substrate-free ZrO2 film with a thickness of 6 cation layers, cut parallel to the (100) plane of the polar Pca21 crystal, polar axis along c, 1×2 supercell, clean surfaces, 1 Zn substituting for Zr in the second cation layer, 1 O vacancy, both per 51 Å² supercell; r2SCAN+rVV10 (remark: not checked against measurements); ⟨ECoN⟩ of Zn: 4.4; average bond length d_avg at the Zn site: 1.989 Å; mean net atomic charge of Zn from Bader analysis: 1.33 e; distance from the O vacancy to the nearest Zn atom: 2.19 Å; mean change of the bond vectors well away from the dopants: 0.09 Å